First-principles data

Formula & Case & Method & Result \\
\hline
strontium tellurate & (100)-oriented film, ca. 8 Å thick, outermost oxygen exchanged for sulfur & HSE06 hybrid DFT & valence band maximum below the vacuum level 5.75 eV \\
bixbyite indium oxide & Sr incorporated on the In sublattice ($\mathrm{Sr_{In}}$) (site 2 of 2), sublattice concentration 1/16 & SevenNet-0 (machine-learned potential) & ΔE$_{sub}$ -1.47 eV \\